{"formula": "zinc-blende BP", "sg": "F-43m, No. 216", "case": "cobalt on the boron site, charge state +1, 1 unpaired electron, free-carrier scattering neglected, defect concentration 1 × 10²⁰ cm⁻³", "xc": "PBEsol (partly with r2SCAN force constants) + T-matrix and Boltzmann transport", "remark": "the same calculation in r2SCAN missed its lab check on dopants that give free carriers; leaves out scattering by the defect's spin or reorientation; rough, as its spin state depends on the k-points", "⟨τph-def⁻¹⟩ at 1.5 THz (IFC perturbation only) [ns⁻¹]": 2.2, "⟨τph-def⁻¹⟩ at 2 THz (IFC perturbation only) [ns⁻¹]": 9.9, "⟨τph-def⁻¹⟩ at 3 THz (IFC perturbation only) [ns⁻¹]": 220, "⟨τph-def⁻¹⟩ at 4 THz (IFC perturbation only) [ns⁻¹]": 380, "⟨τph-def⁻¹⟩ at 6 THz (IFC perturbation only) [ns⁻¹]": 140, "⟨τph-def⁻¹⟩ at 8 THz (IFC perturbation only) [ns⁻¹]": 130}
{"formula": "β-Ga2O3", "case": "hydrogen interstitial, q = +1, defect density 1×10²⁰ cm⁻³, without phonon-carrier scattering", "xc": "HSE06 (partly with r2SCAN force constants) + T-matrix and Boltzmann transport", "remark": "the same calculation in r2SCAN missed its lab check on dopants that give free carriers; the defect's scattering is probably a little low; the longest shear waves are probably too slow", "⟨τph-def⁻¹⟩ at 1 THz (IFC perturbation only) [ns⁻¹]": 0.066}
{"formula": "cubic BAs", "case": "phosphorus interstitial, q = -1, defect density 1×10²⁰ cm⁻³, without phonon-carrier scattering", "xc": "PBEsol (partly with r2SCAN force constants) + T-matrix and Boltzmann transport", "remark": "the same calculation in r2SCAN missed its lab check on dopants that give free carriers; from a small supercell, whose images affect the defect strongly", "⟨τph-def⁻¹⟩ at 1.5 THz (IFC perturbation only) [ns⁻¹]": 0.49, "⟨τph-def⁻¹⟩ at 2 THz (IFC perturbation only) [ns⁻¹]": 1.9, "⟨τph-def⁻¹⟩ at 3 THz (IFC perturbation only) [ns⁻¹]": 27, "⟨τph-def⁻¹⟩ at 4 THz (IFC perturbation only) [ns⁻¹]": 91, "⟨τph-def⁻¹⟩ at 6 THz (IFC perturbation only) [ns⁻¹]": 74, "⟨τph-def⁻¹⟩ at 8 THz (IFC perturbation only) [ns⁻¹]": 76}
{"formula": "GaAs", "case": "bismuth on the arsenic site, neutral defects at 1e20 cm⁻³", "xc": "HSE06 (partly with r2SCAN force constants) + T-matrix and Boltzmann transport", "remark": "the same calculation in r2SCAN missed its lab check", "⟨τph-def⁻¹⟩ at 0.5 THz (IFC perturbation only) [ns⁻¹]": 0.0038, "⟨τph-def⁻¹⟩ at 1 THz (IFC perturbation only) [ns⁻¹]": 0.077, "⟨τph-def⁻¹⟩ at 1.5 THz (IFC perturbation only) [ns⁻¹]": 0.76, "⟨τph-def⁻¹⟩ at 2 THz (IFC perturbation only) [ns⁻¹]": 17, "⟨τph-def⁻¹⟩ at 3 THz (IFC perturbation only) [ns⁻¹]": 21, "⟨τph-def⁻¹⟩ at 4 THz (IFC perturbation only) [ns⁻¹]": 0.49}
{"formula": "4H-SiC", "sg": "P63mc, No. 186", "case": "molybdenum interstitial, 4H polytype, neutral charge state, defect concentration 1 × 10²⁰ cm⁻³", "xc": "HSE06 (partly with r2SCAN force constants) + T-matrix and Boltzmann transport", "remark": "the same calculation in r2SCAN missed its lab check; from a small supercell, whose images affect the defect strongly", "⟨τph-def⁻¹⟩ at 2 THz (IFC perturbation only) [ns⁻¹]": 0.16, "⟨τph-def⁻¹⟩ at 3 THz (IFC perturbation only) [ns⁻¹]": 0.86, "⟨τph-def⁻¹⟩ at 4 THz (IFC perturbation only) [ns⁻¹]": 3.0, "⟨τph-def⁻¹⟩ at 6 THz (IFC perturbation only) [ns⁻¹]": 29, "⟨τph-def⁻¹⟩ at 8 THz (IFC perturbation only) [ns⁻¹]": 150, "⟨τph-def⁻¹⟩ at 12 THz (IFC perturbation only) [ns⁻¹]": 190}
{"formula": "c-In2O3", "case": "platinum on the indium site, In(S6) site, q = +1, without phonon-carrier scattering, n_def = 1e20 cm⁻³", "xc": "r2SCAN + T-matrix and Boltzmann transport", "remark": "this method missed its lab check on dopants that give free carriers; the defect's scattering is probably a little low", "⟨τph-def⁻¹⟩ at 0.5 THz (IFC perturbation only) [ns⁻¹]": 0.018, "⟨τph-def⁻¹⟩ at 1 THz (IFC perturbation only) [ns⁻¹]": 0.24, "⟨τph-def⁻¹⟩ at 1.5 THz (IFC perturbation only) [ns⁻¹]": 1.1, "⟨τph-def⁻¹⟩ at 2 THz (IFC perturbation only) [ns⁻¹]": 3.2, "⟨τph-def⁻¹⟩ at 3 THz (IFC perturbation only) [ns⁻¹]": 21, "⟨τph-def⁻¹⟩ at 4 THz (IFC perturbation only) [ns⁻¹]": 33}
{"formula": "monoclinic HfO2", "sg": "P21/c", "case": "In on Hf's site, charge -1, no free-carrier scattering, 1e20 defects/cm³", "xc": "PBEsol (partly with r2SCAN force constants) + T-matrix and Boltzmann transport", "remark": "the same calculation in r2SCAN missed its lab check on dopants that give free carriers; the defect's scattering is probably a little low; the host's anharmonic force constants fit less well than usual", "⟨τph-def⁻¹⟩ at 1.5 THz (IFC perturbation only) [ns⁻¹]": 1.2, "⟨τph-def⁻¹⟩ at 2 THz (IFC perturbation only) [ns⁻¹]": 4.4, "⟨τph-def⁻¹⟩ at 3 THz (IFC perturbation only) [ns⁻¹]": 21, "⟨τph-def⁻¹⟩ at 4 THz (IFC perturbation only) [ns⁻¹]": 24, "⟨τph-def⁻¹⟩ at 6 THz (IFC perturbation only) [ns⁻¹]": 35, "⟨τph-def⁻¹⟩ at 8 THz (IFC perturbation only) [ns⁻¹]": 46}
{"formula": "sapphire (Al2O3)", "case": "nitrogen on the oxygen site, charge state q = 0, spin S = 1/2, defect density 1×10²⁰ cm⁻³", "xc": "HSE06 (partly with r2SCAN force constants) + T-matrix and Boltzmann transport", "remark": "the same calculation in r2SCAN missed its lab check; leaves out scattering by the defect's spin or reorientation", "⟨τph-def⁻¹⟩ at 2 THz (IFC perturbation only) [ns⁻¹]": 0.035, "⟨τph-def⁻¹⟩ at 3 THz (IFC perturbation only) [ns⁻¹]": 0.21, "⟨τph-def⁻¹⟩ at 4 THz (IFC perturbation only) [ns⁻¹]": 0.79, "⟨τph-def⁻¹⟩ at 6 THz (IFC perturbation only) [ns⁻¹]": 7.0, "⟨τph-def⁻¹⟩ at 8 THz (IFC perturbation only) [ns⁻¹]": 23, "⟨τph-def⁻¹⟩ at 12 THz (IFC perturbation only) [ns⁻¹]": 53}
{"formula": "zinc-blende GeSi", "sg": "F-43m, No. 216", "case": "vanadium on the silicon site, ordered cell, 1 × 10²⁰ defects per cm³, each with charge -1 and 2 unpaired electrons, no phonon scattering by free carriers", "xc": "PBEsol (partly with r2SCAN force constants) + T-matrix and Boltzmann transport", "remark": "the same calculation in r2SCAN missed its lab check on dopants that give free carriers; leaves out scattering by the defect's spin or reorientation; from a small supercell, whose images affect the defect strongly; the real, disordered material conducts heat much less well", "⟨τph-def⁻¹⟩ at 0.5 THz (IFC perturbation only) [ns⁻¹]": 0.045, "⟨τph-def⁻¹⟩ at 1 THz (IFC perturbation only) [ns⁻¹]": 0.85, "⟨τph-def⁻¹⟩ at 1.5 THz (IFC perturbation only) [ns⁻¹]": 6.7, "⟨τph-def⁻¹⟩ at 2 THz (IFC perturbation only) [ns⁻¹]": 97, "⟨τph-def⁻¹⟩ at 3 THz (IFC perturbation only) [ns⁻¹]": 91, "⟨τph-def⁻¹⟩ at 4 THz (IFC perturbation only) [ns⁻¹]": 73}
{"formula": "β-Si3N4", "sg": "P63/m, No. 176", "case": "hafnium on the silicon site, neutral defects at 1e20 cm⁻³", "xc": "r2SCAN + T-matrix and Boltzmann transport", "remark": "this method missed its lab check; this method makes the pure crystal's conductivity far too high", "⟨τph-def⁻¹⟩ at 2 THz (IFC perturbation only) [ns⁻¹]": 1.2, "⟨τph-def⁻¹⟩ at 3 THz (IFC perturbation only) [ns⁻¹]": 16, "⟨τph-def⁻¹⟩ at 4 THz (IFC perturbation only) [ns⁻¹]": 29, "⟨τph-def⁻¹⟩ at 6 THz (IFC perturbation only) [ns⁻¹]": 170, "⟨τph-def⁻¹⟩ at 8 THz (IFC perturbation only) [ns⁻¹]": 140, "⟨τph-def⁻¹⟩ at 12 THz (IFC perturbation only) [ns⁻¹]": 97}
{"formula": "InAs", "case": "phosphorus on the arsenic site, neutral defects at 1e20 cm⁻³", "xc": "HSE06 (partly with r2SCAN force constants) + T-matrix and Boltzmann transport", "remark": "the same calculation in r2SCAN missed its lab check", "⟨τph-def⁻¹⟩ at 0.5 THz (IFC perturbation only) [ns⁻¹]": 0.0013, "⟨τph-def⁻¹⟩ at 1 THz (IFC perturbation only) [ns⁻¹]": 0.040, "⟨τph-def⁻¹⟩ at 1.5 THz (IFC perturbation only) [ns⁻¹]": 1.0, "⟨τph-def⁻¹⟩ at 2 THz (IFC perturbation only) [ns⁻¹]": 5.5}
{"formula": "GaP", "case": "tin on the gallium site, q = +1, defect density 1×10²⁰ cm⁻³, without phonon-carrier scattering", "xc": "r2SCAN + T-matrix and Boltzmann transport", "remark": "this method missed its lab check on dopants that give free carriers; the defect's scattering is probably a little low", "⟨τph-def⁻¹⟩ at 0.5 THz (IFC perturbation only) [ns⁻¹]": 0.00049, "⟨τph-def⁻¹⟩ at 1 THz (IFC perturbation only) [ns⁻¹]": 0.010, "⟨τph-def⁻¹⟩ at 1.5 THz (IFC perturbation only) [ns⁻¹]": 0.071, "⟨τph-def⁻¹⟩ at 2 THz (IFC perturbation only) [ns⁻¹]": 0.32, "⟨τph-def⁻¹⟩ at 3 THz (IFC perturbation only) [ns⁻¹]": 7.6}
{"formula": "diamond cubic Si", "sg": "Fd-3m", "case": "Te on Si's site, charge +2, no free-carrier scattering, 1e20 defects/cm³", "xc": "HSE06 (partly with r2SCAN force constants) + T-matrix and Boltzmann transport", "remark": "the same calculation in r2SCAN missed its lab check on dopants that give free carriers", "⟨τph-def⁻¹⟩ at 1 THz (IFC perturbation only) [ns⁻¹]": 0.015, "⟨τph-def⁻¹⟩ at 1.5 THz (IFC perturbation only) [ns⁻¹]": 0.090, "⟨τph-def⁻¹⟩ at 2 THz (IFC perturbation only) [ns⁻¹]": 0.35, "⟨τph-def⁻¹⟩ at 3 THz (IFC perturbation only) [ns⁻¹]": 3.8, "⟨τph-def⁻¹⟩ at 4 THz (IFC perturbation only) [ns⁻¹]": 36, "⟨τph-def⁻¹⟩ at 6 THz (IFC perturbation only) [ns⁻¹]": 21}
{"formula": "AlAs", "case": "zinc interstitial, q = +2, defect density 1×10²⁰ cm⁻³, without phonon-carrier scattering", "xc": "PBEsol (partly with r2SCAN force constants) + T-matrix and Boltzmann transport", "remark": "the same calculation in r2SCAN missed its lab check on dopants that give free carriers; the defect's scattering is probably a little low", "⟨τph-def⁻¹⟩ at 0.5 THz (IFC perturbation only) [ns⁻¹]": 0.0021, "⟨τph-def⁻¹⟩ at 1 THz (IFC perturbation only) [ns⁻¹]": 0.061, "⟨τph-def⁻¹⟩ at 1.5 THz (IFC perturbation only) [ns⁻¹]": 0.94, "⟨τph-def⁻¹⟩ at 2 THz (IFC perturbation only) [ns⁻¹]": 29, "⟨τph-def⁻¹⟩ at 3 THz (IFC perturbation only) [ns⁻¹]": 56, "⟨τph-def⁻¹⟩ at 4 THz (IFC perturbation only) [ns⁻¹]": 82}
{"formula": "diamond (C)", "case": "chlorine interstitial, q = -1, defect density 1×10²⁰ cm⁻³, without phonon-carrier scattering", "xc": "PBEsol (partly with r2SCAN force constants) + T-matrix and Boltzmann transport", "remark": "the same calculation in r2SCAN missed its lab check on dopants that give free carriers; from a small supercell, whose images affect the defect strongly", "⟨τph-def⁻¹⟩ at 4 THz (IFC perturbation only) [ns⁻¹]": 0.17, "⟨τph-def⁻¹⟩ at 6 THz (IFC perturbation only) [ns⁻¹]": 0.92, "⟨τph-def⁻¹⟩ at 8 THz (IFC perturbation only) [ns⁻¹]": 3.4, "⟨τph-def⁻¹⟩ at 12 THz (IFC perturbation only) [ns⁻¹]": 55, "⟨τph-def⁻¹⟩ at 16 THz (IFC perturbation only) [ns⁻¹]": 110, "⟨τph-def⁻¹⟩ at 24 THz (IFC perturbation only) [ns⁻¹]": 160}
{"formula": "ZnInGaO4", "sg": "R3m, No. 160", "case": "platinum on the indium site, ordered cell, defect charge +1, defect density 1e20 cm⁻³, scattering by free carriers not included", "xc": "HSE06 (partly with r2SCAN force constants) + T-matrix and Boltzmann transport", "remark": "the same calculation in r2SCAN missed its lab check on dopants that give free carriers; the defect's scattering is probably a little low; the real, disordered material conducts heat much less well", "⟨τph-def⁻¹⟩ at 0.5 THz (IFC perturbation only) [ns⁻¹]": 0.0070, "⟨τph-def⁻¹⟩ at 1 THz (IFC perturbation only) [ns⁻¹]": 0.10, "⟨τph-def⁻¹⟩ at 1.5 THz (IFC perturbation only) [ns⁻¹]": 0.58, "⟨τph-def⁻¹⟩ at 2 THz (IFC perturbation only) [ns⁻¹]": 2.4, "⟨τph-def⁻¹⟩ at 3 THz (IFC perturbation only) [ns⁻¹]": 48, "⟨τph-def⁻¹⟩ at 4 THz (IFC perturbation only) [ns⁻¹]": 48}
{"formula": "AlN", "case": "beryllium on the aluminum site, q = -1, defect density 1×10²⁰ cm⁻³, without phonon-carrier scattering", "xc": "HSE06 (partly with r2SCAN force constants) + T-matrix and Boltzmann transport", "remark": "the same calculation in r2SCAN missed its lab check on dopants that give free carriers; the defect's scattering is probably a little low", "⟨τph-def⁻¹⟩ at 2 THz (IFC perturbation only) [ns⁻¹]": 0.049, "⟨τph-def⁻¹⟩ at 3 THz (IFC perturbation only) [ns⁻¹]": 0.34, "⟨τph-def⁻¹⟩ at 4 THz (IFC perturbation only) [ns⁻¹]": 1.3, "⟨τph-def⁻¹⟩ at 6 THz (IFC perturbation only) [ns⁻¹]": 11, "⟨τph-def⁻¹⟩ at 8 THz (IFC perturbation only) [ns⁻¹]": 53, "⟨τph-def⁻¹⟩ at 12 THz (IFC perturbation only) [ns⁻¹]": 110}
{"formula": "rutile SnO2", "case": "zinc on the tin site, q = -2, defect density 1×10²⁰ cm⁻³, without phonon-carrier scattering", "xc": "r2SCAN + T-matrix and Boltzmann transport", "remark": "this method missed its lab check on dopants that give free carriers; the defect's scattering is probably a little low; the change in the bonds probably reaches beyond the atoms calculated", "⟨τph-def⁻¹⟩ at 1.5 THz (IFC perturbation only) [ns⁻¹]": 0.74, "⟨τph-def⁻¹⟩ at 2 THz (IFC perturbation only) [ns⁻¹]": 3.3, "⟨τph-def⁻¹⟩ at 3 THz (IFC perturbation only) [ns⁻¹]": 60, "⟨τph-def⁻¹⟩ at 4 THz (IFC perturbation only) [ns⁻¹]": 71, "⟨τph-def⁻¹⟩ at 6 THz (IFC perturbation only) [ns⁻¹]": 88, "⟨τph-def⁻¹⟩ at 8 THz (IFC perturbation only) [ns⁻¹]": 82}
{"formula": "ZnO", "case": "arsenic on the zinc site, q = +3, defect density 1×10²⁰ cm⁻³, without phonon-carrier scattering", "xc": "r2SCAN + T-matrix and Boltzmann transport", "remark": "this method missed its lab check on dopants that give free carriers; the defect's scattering is probably a little low; the longest shear waves are probably too slow", "⟨τph-def⁻¹⟩ at 0.5 THz (IFC perturbation only) [ns⁻¹]": 0.054, "⟨τph-def⁻¹⟩ at 1 THz (IFC perturbation only) [ns⁻¹]": 0.77}
{"formula": "MgO", "case": "antimony on the magnesium site, q = +1, defect density 1×10²⁰ cm⁻³, without phonon-carrier scattering", "xc": "HSE06 (partly with r2SCAN force constants) + T-matrix and Boltzmann transport", "remark": "the same calculation in r2SCAN missed its lab check on dopants that give free carriers; the defect's scattering is probably a little low", "⟨τph-def⁻¹⟩ at 2 THz (IFC perturbation only) [ns⁻¹]": 0.21, "⟨τph-def⁻¹⟩ at 3 THz (IFC perturbation only) [ns⁻¹]": 1.6, "⟨τph-def⁻¹⟩ at 4 THz (IFC perturbation only) [ns⁻¹]": 7.3, "⟨τph-def⁻¹⟩ at 6 THz (IFC perturbation only) [ns⁻¹]": 130, "⟨τph-def⁻¹⟩ at 8 THz (IFC perturbation only) [ns⁻¹]": 150, "⟨τph-def⁻¹⟩ at 12 THz (IFC perturbation only) [ns⁻¹]": 190}
{"formula": "InP", "case": "silicon on the indium site, q = +1, defect density 1×10²⁰ cm⁻³, without phonon-carrier scattering", "xc": "PBEsol (partly with r2SCAN force constants) + T-matrix and Boltzmann transport", "remark": "the same calculation in r2SCAN missed its lab check on dopants that give free carriers; the defect's scattering is probably a little low", "⟨τph-def⁻¹⟩ at 0.5 THz (IFC perturbation only) [ns⁻¹]": 0.016, "⟨τph-def⁻¹⟩ at 1 THz (IFC perturbation only) [ns⁻¹]": 0.46, "⟨τph-def⁻¹⟩ at 1.5 THz (IFC perturbation only) [ns⁻¹]": 8.0, "⟨τph-def⁻¹⟩ at 2 THz (IFC perturbation only) [ns⁻¹]": 38, "⟨τph-def⁻¹⟩ at 3 THz (IFC perturbation only) [ns⁻¹]": 13}
{"formula": "GaN", "case": "tin on the gallium site, q = +1, defect density 1×10²⁰ cm⁻³, without phonon-carrier scattering", "xc": "r2SCAN + T-matrix and Boltzmann transport", "remark": "this method missed its lab check on dopants that give free carriers; the defect's scattering is probably a little low", "⟨τph-def⁻¹⟩ at 1 THz (IFC perturbation only) [ns⁻¹]": 0.0052, "⟨τph-def⁻¹⟩ at 1.5 THz (IFC perturbation only) [ns⁻¹]": 0.033, "⟨τph-def⁻¹⟩ at 2 THz (IFC perturbation only) [ns⁻¹]": 0.12, "⟨τph-def⁻¹⟩ at 3 THz (IFC perturbation only) [ns⁻¹]": 0.84, "⟨τph-def⁻¹⟩ at 4 THz (IFC perturbation only) [ns⁻¹]": 7.2, "⟨τph-def⁻¹⟩ at 6 THz (IFC perturbation only) [ns⁻¹]": 9.8}
{"formula": "zinc-blende BN", "case": "arsenic on the boron site, charge state +1, 1 unpaired electron, free-carrier scattering neglected, defect concentration 1 × 10²⁰ cm⁻³", "xc": "r2SCAN + T-matrix and Boltzmann transport", "remark": "this method missed its lab check on dopants that give free carriers; the defect's scattering is probably a little low; leaves out scattering by the defect's spin or reorientation", "⟨τph-def⁻¹⟩ at 3 THz (IFC perturbation only) [ns⁻¹]": 0.16, "⟨τph-def⁻¹⟩ at 4 THz (IFC perturbation only) [ns⁻¹]": 0.54, "⟨τph-def⁻¹⟩ at 6 THz (IFC perturbation only) [ns⁻¹]": 3.3, "⟨τph-def⁻¹⟩ at 8 THz (IFC perturbation only) [ns⁻¹]": 14, "⟨τph-def⁻¹⟩ at 12 THz (IFC perturbation only) [ns⁻¹]": 110, "⟨τph-def⁻¹⟩ at 16 THz (IFC perturbation only) [ns⁻¹]": 110}
{"formula": "rutile GeO2", "sg": "P42/mnm", "case": "Sn on Ge's site, neutral, 1e20 defects/cm³", "xc": "HSE06 (partly with r2SCAN force constants) + T-matrix and Boltzmann transport", "remark": "the same calculation in r2SCAN missed its lab check", "⟨τph-def⁻¹⟩ at 1.5 THz (IFC perturbation only) [ns⁻¹]": 0.084, "⟨τph-def⁻¹⟩ at 2 THz (IFC perturbation only) [ns⁻¹]": 0.23, "⟨τph-def⁻¹⟩ at 3 THz (IFC perturbation only) [ns⁻¹]": 1.1, "⟨τph-def⁻¹⟩ at 4 THz (IFC perturbation only) [ns⁻¹]": 9.6, "⟨τph-def⁻¹⟩ at 6 THz (IFC perturbation only) [ns⁻¹]": 27, "⟨τph-def⁻¹⟩ at 8 THz (IFC perturbation only) [ns⁻¹]": 32}
{"formula": "diamond-cubic Ge", "sg": "Fd-3m", "case": "Se on Ge's site, neutral, 1e20 defects/cm³", "xc": "PBEsol (partly with r2SCAN force constants) + T-matrix and Boltzmann transport", "remark": "the same calculation in r2SCAN missed its lab check; rough, as its electronic state depends on the k-points; the host's gap nearly or wholly closes in this functional; the force constants are rough", "⟨τph-def⁻¹⟩ at 0.5 THz (IFC perturbation only) [ns⁻¹]": 0.10, "⟨τph-def⁻¹⟩ at 1 THz (IFC perturbation only) [ns⁻¹]": 2.2, "⟨τph-def⁻¹⟩ at 1.5 THz (IFC perturbation only) [ns⁻¹]": 26, "⟨τph-def⁻¹⟩ at 2 THz (IFC perturbation only) [ns⁻¹]": 48, "⟨τph-def⁻¹⟩ at 3 THz (IFC perturbation only) [ns⁻¹]": 34, "⟨τph-def⁻¹⟩ at 4 THz (IFC perturbation only) [ns⁻¹]": 25}